Calculated properties

| compound | symmetry | system | expt. | functional | result |
|---|---|---|---|---|---|
| wurtzite gallium nitride | No. 186 | - | Debye temperature 600 K (298 K) | RPBE | elastic Debye temperature 583.4 K |
| Ba2TiPbO6 | Amm2 | +1.5% biaxial strain in the (001) plane | - | SevenNet-0 (machine-learned potential) | energy relative to the unstrained cell 4.430 meV/atom; mean in-plane stress, positive in tension 3.022 GPa |